We ran r2SCAN+rVV10 on Hf1 P2 S6 [Fdd2] and found that its density is 3.06 g/cm³, its energy above competing phases is -20 meV/atom and its cohesive energy is 4.36 eV/atom.

When Hf2 N2 S1 [P3̄m1] is calculated with PBE, the formation energy is -1.69 eV per atom.

When O4 Rh1 Ru1 [I4₁md] is calculated with r2SCAN, the density is 7.12 g/cm³, the cohesive energy is 4.95 eV/atom and the states at Fermi level is 0.414 per eV per atom.

When Cl2 I1 Se1 W1 [Immm] is calculated with HSE06, the calculated least direct gap is 1.91 eV.

When Ir2 Sn1 Zr2 [P4/mbm] is calculated with r2SCAN, the density is 11.98 g/cm³, the cohesive energy is 6.60 eV/atom and the states at Fermi level is 0.20 per eV per atom.

When SrRu3Rh3As4 [P-6m2] is calculated with PBE, the bulk modulus is 173 GPa.

We ran r2SCAN+D4 on I1 La1 Te1 [R3̄m] and found that its density is 5.22 g/cm³ and its energy above competing phases is 116 meV/atom.

When Ba1 Hf1 I6 [P312] is calculated with HSE06+D3, the calculated band gap is 2.99 eV.

When In1 Ir2 P1 S3 [Ima2] is calculated with r2SCAN, the net magnetic moment is 0.00 μB per atom.

When Cd1 Cs1 Se3 Tb1 [Cmcm] is calculated with r2SCAN, the formation energy is -1.62 eV per atom.

When Mn1 Ni1 O5 P1 [C2/c] is calculated with r2SCAN+U, the density is 4.27 g/cm³ and the energy above competing phases is 7 meV/atom.

When B1 Ba1 F1 O3 Zn1 [P6̄] is calculated with r2SCAN, the density is 4.89 g/cm³, the energy above competing phases is 8 meV/atom and the cohesive energy is 5.54 eV/atom.